cubic AsRhS in P213, no. 198 was studied in DSH, where its median photon energy of the optical transitions equals 3.904 eV.
A 2D sheet of Mo3S9SeW2 was studied in r2SCAN+D3(BJ)-ATM (remark: doubtful), where its ionization potential equals 5.87 eV.
Within HSE06, a Lu-on-Pb substitution in tetragonal PbSe2 in I4/mcm, no. 140 (1/8 substitution) (remark: doubtful: it includes the strain energy of another functional's geometry) is found to have a ΔE_sub of -2.76 eV.
In substituting for Si in LaAu6Si2 in P4/mmm (1 in 8) was studied in PET-MAD-S 1.6 (machine-learned potential), where its ΔE_sub equals 0.43 eV.
monoclinic S7SeTa4 in Pm, no. 6 was studied in mTASK (remark: doubtful: the cells may differ in a second way, such as a distortion that only some of them made, so their differences needn't come from the stated change), where its electronic DOS in a window of about ±0.4 eV centered on the Fermi energy equals 0.439 states/eV per atom.
The (11-20) surface of TiMo3Ga2C2 in P3m1 (4.5 Å film) was studied in r2SCAN+D3(BJ)-ATM, where its electronic DOS in a window of about ±0.2 eV centered on the Fermi energy equals 0.580 states/eV per atom.
A Bi-on-Ge substitution (next to 1 Si and 3 Sn) in trigonal Ge4SiSn in P3m1, no. 156 (1/16 substitution) was studied in WC, where its theoretical energy of the lowest unoccupied state relative to the highest occupied state equals 0.000 eV.
A Re-on-W substitution in hexagonal CHfRuW in P-6m2, no. 187 (1/8 substitution) was studied in r2SCAN, where its ΔE_sub equals 0.45 eV.
The (11-20) surface plane of rhombohedral NiO6Y2Zn in R-3, no. 148 (10.9 Å thin film) was studied in r2SCAN+rVV10, where its electron affinity equals 5.76 eV.
Within PBEsol, HfZr4C5 in I4/mmm is found to have a V/N of 12.6 Å^3/atom.
Within HSE06, a Ge-on-Ga substitution (site 1 of 2) in rhombohedral GaO6Sc3 in R-3, no. 148 (1/4 substitution) (remark: doubtful) is found to have a net spin magnetic moment per cell of 0.000 Bohr magnetons and a largest on-site spin moment of 0.000 Bohr magnetons.
The (100) surface plane of orthorhombic CaSr5Zn6 in Cmmm, no. 65 (8.0 Å thin film) was studied in HSE06, where its electronic DOS in a window of about ±0.2 eV centered on the Fermi energy equals 0.714 states/eV per atom.